First-principles data

Crystal; Symmetry; Case; measured; Method; Remark; Result
hexagonal lanthanum sesquioxide; -; -; static permittivity = 30 (approximate value); DFT (PBE); -; static dielectric constant κ 30.8
InF3; R-3c; -; band gap = 8.2 eV; TASK; -; calculated VBM–CBM gap 6.71 eV
corundum-type diindium trioxide; R-3c, No. 167; +3% biaxial strain in the (0001) plane; -; DFT (PBEsol); doubtful; "directionally averaged hole effective mass (harmonic mean) 2.405 m₀; E(ε) − E(0) 20.89 meV/atom"
GeSi4C5; R3m, No. 160; -; -; SevenNet-l3i5 (machine-learned potential); -; heat of formation -0.12 eV per atom